DFT results

- WMo2Te6 [P-6m2], neutral Mo on the W site, 36-atom simulation cell: HSE06 calculated width of the largest electronic gap close to EF 1.259 eV, calculated energy gap between occupied and unoccupied states 1.259 eV
- TiIrZnGa [F-43m], (1 1 0)-oriented surface, 6.5 Å thick film: r2SCAN average nearest-neighbour interatomic distance 2.538 angstrom, geometric slab thickness excluding atomic radii 5.242 angstrom, minimum nearest-neighbour distance 2.484 angstrom
- Mn6CN2 [P-31m]: HSE06 DOS near EF (about ±0.2 eV) 0.341 states/eV per atom, near-EF spin polarization -40.01 %, largest local magnetic moment (spin contribution) 2.713 μ_B
- V3WAl2C2 [P3m1], (11-20) surface, 5.8 Å film: PBEsol calculated energy band gap 0.00 eV